First-principles data

1. low-cristobalite SiO<sub>2</sub>(101) (single-silanol coverage: 4.9 nm⁻²), band of the O-H stretch of hydrogen-bonded OH bonded to Si (2 modes per cell) at the reacting site before the step Hf-O-H* + TiCl4 → Hf-O-TiCl3* + HCl (earlier: HfCl4 binds at O-H and loses Cl as HCl, then H2O replaces the grafted group's Cl with OH, releasing HCl (three times)), 1.6 nm² cell: r2SCAN+rVV10 (remark: such values missed their lab check in r2SCAN+rVV10) harmonic wavenumber of the band's lowest mode 3330 cm-1, harmonic wavenumber of the band's highest mode 3359 cm-1, harmonic wavenumber (as seen by a field normal to the surface) 3355 cm-1, harmonic wavenumber (as seen by a field parallel to the surface) 3336 cm-1
2. Ge_Si close to the SiO<sub>2</sub>–Si<sub>3</sub>N<sub>4</sub> interface, 0.9 Å into the amorphous SiO2 from interface 2, at a site bonded to 1 N + 3 O: TASK (remark: one site in one model; the same calculation in HSE06 missed its lab check) effective correlation energy U (charge -1) 0.04 eV
3. W<sub>2</sub>C (ditungsten carbide) (No. 162), N<sub>i</sub> migration, at rest N takes a site of C and pushes that atom out, at the highest saddle for diffusion in three dimensions, N next to 6 W and 1 C, host C displaced off the lattice sites: r²SCAN vibrational energy ħω of N in the fixed host (lowest of three modes) 58 meV, vibrational energy ħω of N in the fixed host (middle of three modes) 65 meV, vibrational energy ħω of N in the fixed host (highest of three modes) 65 meV
4. first transition state in the aqueous cleavage of the Si-N bond of Si(CH3)2(NH2)-NHSiH3 (a cluster model of SiCN) by two HF, 3 further explicit waters, etchant at 1 mol/L, its parts already together, associative path; at this point: Si-F forms and H transfer: B3LYP-D4/C-PCM Si-N distance (bond to the leaving group) 1.748 Å, magnitude of the imaginary frequency 121 cm-1, Si-F distance (forming bond) 2.362 Å, angle between the forming bond and the bond to the leaving group 80 degrees
5. Ir(111), with a quarter layer of O in fcc hollows (2×2), surface O atom (bonded to Ir, and to C of the adsorbate; 0.8 Å above the adsorbate-free surface's top heavy atom) beside intact adsorbed C2H2, coverage 0.98 per nm²: PBEsol ΔSCF on r2SCAN+rVV10 geometries (remark: a bond of the surface opens) core-level O 1s binding energy (from the Fermi level, calibrated to one measured line) 531.17 eV
6. reaction AlH3(N(CH3)3)* → AlH2(N(CH3)3)* + H* on Al/Ni-terminated NiAl(110) precovered with 3.7 (Cp) per nm², 1.64 nm² cell: rev-vdW-DF2 (remark: this method missed its lab check on clean surfaces' barriers; the layer rearranges into a higher form than its reference, and a lower one may exist) activation barrier from the adsorbed reactant 0.10 eV, energy of the transition state relative to the gas-phase reactant -0.98 eV
7. amorphous indium gallium zinc oxide with an atomic ratio of In:Ga:Zn = 3:1:1, Zn atom (neighbours O at 1.93, 1.94 and 2.01 Å; H at 1.68 Å; nearest metal Zn at 3.03 Å; 1.68 Å from the defect) at an O vacancy holding one H (charge +1; as H on metal; the missing O was bonded to 2 In and 2 Zn; nearest metals Zn at 1.9 Å, Zn at 1.9 Å, In at 2.1 Å, In at 2.5 Å and Zn at 3.7 Å): r2SCAN ΔSCF (remark: not checked against measurements; a learned potential made the glass; without the cell's charged background, about 0.2 eV higher per unit of positive charge) core-level Zn 2p binding-energy shift (relative to its element's mean in the defect-free film) 0.18 eV
8. GaN (gallium nitride), F dopant on a N site complexed with a missing Ga atom, in its lowest form at each charge: HSE (remark: the spin is unsure; not checked against measurements) relaxation volume (charge +1, Fermi level at the valence band top) 5.9 Å³, relaxation volume (charge +1, Fermi level at the conduction band bottom) 12.0 Å³, slope of the formation energy with tensile biaxial strain in the (001) plane (charge +1, Fermi level at the valence band top) -148 meV/%, slope of the formation energy with tensile strain under uniaxial stress along [100] (charge +1, Fermi level at the valence band top, minimum over orientations) -58 meV/%, slope of the formation energy with tensile strain under uniaxial stress along [100] (charge +1, Fermi level at the valence band top, maximum over orientations) -34 meV/%
9. amorphous HfO2 on monolayer WS2, O atom (bonded to 3 Hf at 2.09 to 2.18 Å; 1.1 Å from the defect's centre; 1.9 Å into the amorphous HfO2 from the interface) at an O vacancy (charge +2; 1.1 Å into the amorphous HfO2 from the interface) in a stack: PBEsol ΔSCF on HSE06+D3(BJ) geometries (remark: atoms' shifts narrowly missed their lab check; one small model of the interface; atoms move off their sites; the defect has rebonded away from its first site) core-level O 1s binding-energy shift (relative to the mean line inside the amorphous HfO2 without the defect) 0.39 eV, initial-state part of the O 1s shift (relative to the mean line inside the amorphous HfO2 without the defect) 0.53 eV, final-state (screening) part of the O 1s shift (relative to the mean line inside the amorphous HfO2 without the defect) -0.14 eV
10. Pt(MeCp)Me3 adsorbed on bare RuAl(110), coverage 1.00 per nm², intact: rev-vdW-DF2 (remark: partly dissociated, with a bond stretched by over 18%; at best metastable, as a reacted form is lower in r2SCAN+rVV10) shortest bond from adsorbate Pt to surface Ru 2.60 Å
11. H-terminated 4H-SiC(000-1) (one H per surface C atom), etch step (*Si)CH3 + H(g) → *Si• + CH4(g) (H• breaking the last C-Si back bond, from the C side; once the site has reacted with 2 H2), 0.98 nm² cell: rev-vdW-DF2//r2SCAN+rVV10 (remark: not checked against measurements; may include the relief of strain in an etched pit; on the hexagonally stacked one of this polytype's two terraces) reaction energy (from the separated reactants to the separated products) -2.69 eV, reaction energy (from the separated reactants to the adsorbed products, before desorption) -2.85 eV, desorption energy of the gaseous product 0.15 eV
12. α-alumina (No. 167), Zn dopant on an Al site complexed with a missing O atom, charge +2, spin 1/2, about C1 symmetry: HSE net spin on all the Al atoms -0.01 electrons, net spin on all the O atoms 0.90 electrons, net spin on all the Zn atoms 0.12 electrons
13. reaction Ru(CH2CHCHCH2)(PhEt)* → Ru(CH2CHCHCH2)* + PhEt* on Ru(0001) precovered with 7.5 O per nm², 1.59 nm² cell, PhEt: ethylbenzene: harmonic transition-state theory on rev-vdW-DF2 (remark: this method missed its lab check on clean surfaces' barriers; an adsorbate's ring lies on the surface, and has nearly left its metal; an adsorbed state may be short-lived; the saddle is mainly another motion than the bond's breaking; may be too fast, as any rise to the separated fragments isn't counted) log10 of the forward rate constant in s⁻¹ (200 °C) 12.5, log10 of the forward rate constant in s⁻¹ (300 °C) 12.6, log10 of the forward rate constant in s⁻¹ (400 °C) 12.7
14. NbAl<sub>3</sub> (niobium trialuminide) (No. 139), vacancy-assisted Ta migration, on Al's site, paired with a vacancy of Al: optB86b-vdW on r2SCAN geometries (remark: the same calculation in r2SCAN missed its lab check; an upper bound) activation energy of diffusion at a fixed vacancy concentration 0.80 eV
15. InP (indium phosphide) (No. 216), ordered Be-for-In substitution (1 per 8 In sites), neutral In7BeP8 cell of symmetry F-43m: GGA-PBEsol mean lattice constant a (of the host's cell) 5.757 Å
16. gaseous WO2Et2, name: diethyldioxotungsten: binary-encounter-Bethe (BEB) theory on G0W0 levels//ωB97X-D3(BJ) (remark: not checked against measurements) total electron-impact ionization cross section at 12 eV 0.341 Å², total electron-impact ionization cross section at 15 eV 2.13 Å², total electron-impact ionization cross section at 20 eV 6.51 Å², total electron-impact ionization cross section at 30 eV 12.9 Å², total electron-impact ionization cross section at 50 eV 18.2 Å², total electron-impact ionization cross section at 70 eV 19.6 Å²
17. aqueous-phase Si–O bond scission in the SiO<sub>2</sub> cluster model SiF<sub>3</sub>-OSi(OH)<sub>3</sub> by HO<sub>2</sub>⁻ without O–O cleavage in the anion, 3 further explicit waters, etchant at 1 mol/L, associative path: ωB97M-V/SMD//B3LYP-D4 (remark: this method missed its lab check; the change with temperature is unreliable) Gibbs energy barrier at 80 °C (largest rise from the reactants or any minimum reached first) 47.7 kJ/mol, log10 of the Eyring rate per bond in s⁻¹ (80 °C, 1 mol/L of etchant) 5.8
18. loss of one H atom from adsorbed HCHO to the Mo(110) surface, leaving HCO* and H*, at an oxygen precoverage of 10.7 atoms per nm², 1.12 nm² cell: RPBE//rev-vdW-DF2 (remark: the layer has a lower arrangement that the search missed) activation barrier from the adsorbed reactant 0.89 eV, energy of the transition state less that on the clean surface, both relative to the gas 0.91 eV
19. H-Si(100) surface (2×1, 1 H on each dimer atom), etch step (*Si)2(*SiH)SiH + F2(g) → (*Si)2SiHF + *SiHF (F2 breaking the Si-Si dimer bond; biaxially strained by -2%), 1.14 nm² cell: HSE06-D3(BJ)//r2SCAN+rVV10 (remark: its k-points omit Γ, so the gap may be too wide) calculated gap of the thin slab with its surface states (before the step) 2.12 eV, highest occupied level of the slab (before the step, relative to vacuum) -5.30 eV, lowest unoccupied level of the slab (before the step, relative to vacuum) -3.18 eV
20. Si grain boundary diffusion along the Σ9 (221)[1-10] symmetric tilt boundary in fcc Rh: r²SCAN (remark: this method missed its lab check) activation energy including any defect formation (along [1-10]) 0.87 eV, activation energy including any defect formation (along [11-4]) 2.63 eV, activation energy in the easiest direction minus the bulk's -1.99 eV, activation energy in the easiest direction minus the bulk's, plus the segregation energy -2.54 eV
21. a-Al<sub>2</sub>O<sub>3</sub>-coated a-SiO<sub>2</sub>, added F atom (bonded to 1 Al at 1.74 Å; 0.4 Å into the amorphous SiO2 from the interface) at an O vacancy with added 2 F (charge 0; 0.2 Å into the amorphous Al2O3 from the interface) in a stack: HSE (remark: one small model of the interface) intrinsic-atomic-orbital (IAO) charge of F (ground state) -0.60 e
22. a-In-Zn-O (cation ratio In:Zn = 2:1), O atom (bonded to 2 In and 2 Zn; 2.56 Å from the defect) at an O vacancy holding one H (charge +1; as H on metal; the missing O was bonded to 4 In; nearest metals In at 2.1 Å, In at 2.2 Å, In at 2.4 Å, In at 2.8 Å and Zn at 3.7 Å): LAK on r2SCAN geometries (remark: such values missed their lab check; a learned potential made the glass; the structure isn't a minimum in HSE06) quadrupole coupling C_Q of ¹⁷O 2.97 MHz
23. α-quartz GeO2 (P3121), Al on Ge's site next to F on O's site, in its lowest form at each charge: HSE (remark: not checked against measurements) relaxation volume (charge 0) 5.0 Å³, slope of the formation energy with tensile biaxial strain in the (001) plane (charge 0) -19 meV/%, slope of the formation energy with tensile strain under uniaxial stress along [100] (charge 0, minimum over orientations) -19 meV/%, slope of the formation energy with tensile strain under uniaxial stress along [100] (charge 0, maximum over orientations) 3 meV/%
24. (110) surface of tungsten carrying 0.9 F per nm² on the terrace, etch step *WO2F + *F → WO2F2(g) (the W is an adatom, and takes F from the terrace), 1.13 nm² cell: rev-vdW-DF2//r2SCAN+rVV10 (remark: not checked against measurements) reaction energy (to the adsorbed products, before desorption) -0.04 eV, desorption energy of the gaseous product 3.85 eV
25. an O vacancy with added F near the interface of HfO2/SiO2 on Si(001), 0.1 Å into the amorphous SiO2 from interface 1, the upper (001) face of Si against SiO2: HSE (remark: one site in one model; not checked against measurements) binding energy (positive if bound) relative to interstitial F 6.5 Å into the Si (Fermi level at the VBM of Si) 1.38 eV, binding energy (positive if bound) relative to interstitial F 6.5 Å into the Si (Fermi level at mid-gap of Si) 1.38 eV, binding energy (positive if bound) relative to interstitial F 6.5 Å into the Si (Fermi level at the CBM of Si) 1.31 eV
26. TiSi (titanium monosilicide) (No. 62), Ti randomly substituted for Si, 3.1 per 100 lattice sites, or 6% of the Si sites, begun with parallel moments: LDA on PBEsol geometries (remark: relaxed without spin) mean size of an atom's magnetic moment 0.00 μB, largest size of an atom's magnetic moment 0.00 μB
27. initially clean monoclinic WO<sub>3</sub>(001) with 0.9 O per nm² each replaced by 2 Br, reaction O(surface) + Br2(g) → 2 Br(surface) + 1/2 O2(g), 1.08 nm² cell: rev-vdW-DF2//r2SCAN+rVV10 (remark: not checked against measurements) mean reaction energy (from zero up to this coverage) 1.15 eV
28. amorphous In-Ga oxide (In:Ga = 2:1), O atom (bonded to 3 In and 1 Ga; 2.44 Å from the defect) at an O vacancy holding two H (charge 0; as two H on metals; the missing O was bonded to 1 In and 2 Ga; nearest metals Ga at 2.0 Å, Ga at 2.1 Å, In at 2.4 Å, In at 2.9 Å and Ga at 3.6 Å): r²SCAN (remark: such values missed their lab check; a learned potential made the glass; the sign means little, as η is near 1) quadrupole coupling C_Q of ¹⁷O 3.38 MHz, field-gradient asymmetry η 0.92
29. fluorinated m-HfO<sub>2</sub>(-111), F areal density 18.3 × 10¹⁴ cm⁻², ligand transfer F* + Al(CH3)3 → CH3* + AlF(CH3)2, which hands CH3 to a top Hf atom (originally bonded to 5 F and 3 O; already with 2 CH3 in place of as many F), 1.31 nm² cell: RPBE//r2SCAN+rVV10 (remark: not checked against measurements; a surface atom is also pulled from its site; the starting surface has a lower form; the surface is metastable, as it has a lower form) reaction energy (from the separated reactants to the separated products) -0.40 eV, reaction energy (from the separated reactants to the adsorbed products, before desorption) -1.06 eV, desorption energy of the gaseous product 0.66 eV
30. gaseous SbF3, name: antimony trifluoride: binary-encounter-Bethe (BEB) theory on G0W0 levels//ωB97X-D3(BJ) (remark: not checked against measurements) electron energy at the peak of the ionization cross section 102 eV
31. cubic boron arsenide, Ti dopant on a B site, net spin 0 μB at charge +1 and 1 μB at charge 0, in a metastable form at charge +1: HSE (remark: such values missed their lab check) emission width at 0 K (electron capture at charge +1) 0.08 eV, emission width at 0 K (hole capture at charge 0) 0.08 eV
32. am-In<sub>2</sub>O<sub>3</sub>, O atom (bonded to 3 In at 2.05 to 2.17 Å), defect-free, quenched sample 5: r²SCAN (remark: such values missed their lab check; a learned potential made the glass) quadrupole coupling C_Q of ¹⁷O 5.35 MHz, field-gradient asymmetry η 0.27